Simulation summary

crystal & functional & remark & result \\
\hline
N(CH3)2 ligand loss, Al(N(CH3)2)F2* → AlF2* + N(CH3)2*, on the Al/Co-terminated (110) face of CoAl & harmonic transition-state theory on r²SCAN+rVV10//rev-vdW-DF2 & the same calculation in rev-vdW-DF2 missed its lab check on barriers; the slab's lower magnetic state isn't used & log10 k_fwd (s⁻¹) at 200 °C 7.4; log10 k_fwd (s⁻¹) at 300 °C 8.3; log10 k_fwd (s⁻¹) at 400 °C 9.0; base-10 logarithm of the per-site reverse rate constant in s⁻¹ at 300 °C and unit coverages 8.8; common logarithm of the reaction probability per molecule striking the surface from the gas at 300 °C 0.0 \\
splitting of CC(O)CO* into co-products CCO* and CO* on the (111) face of molybdenum & harmonic transition-state theory on optB88-vdW//rev-vdW-DF2 & the same calculation in rev-vdW-DF2 missed its lab check on barriers & log10 k_fwd (s⁻¹) at 200 °C 7.1; log10 k_fwd (s⁻¹) at 300 °C 8.2; log10 k_fwd (s⁻¹) at 400 °C 9.0; base-10 logarithm of the per-site reverse rate constant in s⁻¹ at 300 °C and unit coverages 1.1 \\
decomposition of surface-bound SiH3Cl to SiH3* and Cl* on Ru/Si-terminated CsCl-type RuSi (110) & harmonic transition-state theory on RPBE//rev-vdW-DF2 & the saddle has no imaginary mode on a rigid slab; it probably has a faster way to split & log10 k_fwd (s⁻¹) at 200 °C 2.4; log10 k_fwd (s⁻¹) at 300 °C 4.2; log10 k_fwd (s⁻¹) at 400 °C 5.5; base-10 logarithm of the per-site reverse rate constant in s⁻¹ at 300 °C and unit coverages 8.1; common logarithm of the reaction probability per molecule striking the surface from the gas at 300 °C -4.3 \\
loss of one H atom from adsorbed CH3CH(CH3)NCHCNC(CH3)CH3 to the surface, forming CH3CH(CH3)NCHCNC(CH2)CH3* and H*, on Si-terminated NiSi2(111) & harmonic transition-state theory on RPBE//rev-vdW-DF2 & - & log10 k_fwd (s⁻¹) at 200 °C 6.8; log10 k_fwd (s⁻¹) at 300 °C 8.0; log10 k_fwd (s⁻¹) at 400 °C 8.9; base-10 logarithm of the per-site reverse rate constant in s⁻¹ at 300 °C and unit coverages 5.7 \\
Hf(NH2)Cl3* → HfCl3* + NH2* on Hf/N-terminated HfN(100) & harmonic transition-state theory on r²SCAN+rVV10//rev-vdW-DF2 & the same calculation in rev-vdW-DF2 missed its lab check on barriers; the program warned about an electronic state & log10 k_fwd (s⁻¹) at 200 °C -4.0; log10 k_fwd (s⁻¹) at 300 °C -1.0; log10 k_fwd (s⁻¹) at 400 °C 1.1; base-10 logarithm of the per-site reverse rate constant in s⁻¹ at 300 °C and unit coverages 10.1 \\
the reaction CCHCC* → CHC* + C2* on Al/Ir-terminated IrAl(110) & harmonic transition-state theory on optB88-vdW//rev-vdW-DF2 & the same calculation in rev-vdW-DF2 missed its lab check on barriers & log10 k_fwd (s⁻¹) at 200 °C 1.0; log10 k_fwd (s⁻¹) at 300 °C 3.0; log10 k_fwd (s⁻¹) at 400 °C 4.5; base-10 logarithm of the per-site reverse rate constant in s⁻¹ at 300 °C and unit coverages 1.7 \\
cyclo[CH(SiCl3)CHCHCHCH]_ads → Cp_ads + SiCl3_ads on the Si-terminated (011) facet of RhSi (MnP prototype, cell axes b < a < c) & harmonic transition-state theory on optB88-vdW//rev-vdW-DF2 & the same calculation in rev-vdW-DF2 missed its lab check on barriers & log10 k_fwd (s⁻¹) at 200 °C -1.3; log10 k_fwd (s⁻¹) at 300 °C 1.5; log10 k_fwd (s⁻¹) at 400 °C 3.5; base-10 logarithm of the per-site reverse rate constant in s⁻¹ at 300 °C and unit coverages -3.0; common logarithm of the reaction probability per molecule striking the surface from the gas at 300 °C -2.8 \\
elementary step Rh(cyclo[CCHCHCHCH])(CO)2(ads) → Rh(CO)2(ads) + cyclo[CCHCHCHCH](ads) on the Rh(111) surface & harmonic transition-state theory on optB88-vdW//rev-vdW-DF2 & the same calculation in rev-vdW-DF2 missed its lab check on barriers; a ligand is bound by another atom than usual; the saddle has no imaginary mode on a rigid slab & log10 k_fwd (s⁻¹) at 200 °C 5.2; log10 k_fwd (s⁻¹) at 300 °C 6.5; log10 k_fwd (s⁻¹) at 400 °C 7.4 \\
the reaction SiCl3* → SiCl2* + Cl* on Mo/Si-terminated tetragonal MoSi2(110) & harmonic transition-state theory on r²SCAN+rVV10//rev-vdW-DF2 & the same calculation in rev-vdW-DF2 missed its lab check on barriers & log10 k_fwd (s⁻¹) at 200 °C 13.0; log10 k_fwd (s⁻¹) at 300 °C 13.0; log10 k_fwd (s⁻¹) at 400 °C 13.0; base-10 logarithm of the per-site reverse rate constant in s⁻¹ at 300 °C and unit coverages 11.3 \\
surface reaction ScHI2_ads → ScI2_ads + H_ads on Al3Sc(111), Al/Sc termination & harmonic transition-state theory on RPBE//rev-vdW-DF2 & - & log10 k_fwd (s⁻¹) at 200 °C 11.9; log10 k_fwd (s⁻¹) at 300 °C 12.1; log10 k_fwd (s⁻¹) at 400 °C 12.3; base-10 logarithm of the per-site reverse rate constant in s⁻¹ at 300 °C and unit coverages 11.1 \\
surface reaction AlH(N(CH3)3)(ads) → Al(N(CH3)3)(ads) + H(ads) on W(110) & harmonic transition-state theory on RPBE//rev-vdW-DF2 & - & log10 k_fwd (s⁻¹) at 200 °C 12.4; log10 k_fwd (s⁻¹) at 300 °C 12.6; log10 k_fwd (s⁻¹) at 400 °C 12.7; base-10 logarithm of the per-site reverse rate constant in s⁻¹ at 300 °C and unit coverages 10.7 \\
the reaction RuH(PF2)2(PF3)* → RuH(PF2)(PF3)* + PF2* on Ru(0001) & harmonic transition-state theory on RPBE//rev-vdW-DF2 & an earlier saddle may be higher & log10 k_fwd (s⁻¹) at 200 °C 4.8; log10 k_fwd (s⁻¹) at 300 °C 6.1; log10 k_fwd (s⁻¹) at 400 °C 7.0; base-10 logarithm of the per-site reverse rate constant in s⁻¹ at 300 °C and unit coverages 7.8 \\
surface reaction AlH(CH3)2Cl* + TiCl3* → Al(CH3)2Cl* + TiHCl3* on the Al-terminated γ-TiAl(110) surface & harmonic transition-state theory on rev-vdW-DF2 & this method missed its lab check on barriers; a bond is so stretched that an adsorbate may be little more than its pieces; the barrier may be far too high, as the path may not begin at the reactant's lowest pose; the path may not begin at the reactant's pose; no saddle, as the path falls straight to the products & log10(kf/s⁻¹) at 200 °C, per site at unit coverages 7.0; log10(kf/s⁻¹) at 300 °C, per site at unit coverages 8.0; log10(kf/s⁻¹) at 400 °C, per site at unit coverages 8.7 \\
reaction W((CH3)3CN)2(N(CH3)2)2* → W((CH3)3CN)(N(CH3)2)2* + (CH3)3CN* on Si-terminated tetragonal WSi2(112) & harmonic transition-state theory on rev-vdW-DF2 & this method missed its lab check on barriers & log10 k_fwd (s⁻¹) at 200 °C -7.1; log10 k_fwd (s⁻¹) at 300 °C -3.8; log10 k_fwd (s⁻¹) at 400 °C -1.5; base-10 logarithm of the per-site reverse rate constant in s⁻¹ at 300 °C and unit coverages -17.6; common logarithm of the reaction probability per molecule striking the surface from the gas at 300 °C -3.8 \\
reaction Si2Cl6* → 2 SiCl3* on Si-terminated C54-TiSi2(111) & harmonic transition-state theory on rev-vdW-DF2 & this method missed its lab check on barriers; only an estimate, as no saddle converged & log10 k_fwd (s⁻¹) at 200 °C 4.9; log10 k_fwd (s⁻¹) at 300 °C 6.3; log10 k_fwd (s⁻¹) at 400 °C 7.4; base-10 logarithm of the per-site reverse rate constant in s⁻¹ at 300 °C and unit coverages -5.2; common logarithm of the reaction probability per molecule striking the surface from the gas at 300 °C -6.8 \\
the reaction CH3N(CH)CH3* → CH3N(CH)CH2* + H* on Cu(111) & harmonic transition-state theory on RPBE//rev-vdW-DF2 & - & log10 k_fwd (s⁻¹) at 200 °C 0.3; log10 k_fwd (s⁻¹) at 300 °C 2.3; log10 k_fwd (s⁻¹) at 400 °C 3.8; base-10 logarithm of the per-site reverse rate constant in s⁻¹ at 300 °C and unit coverages 8.2 \\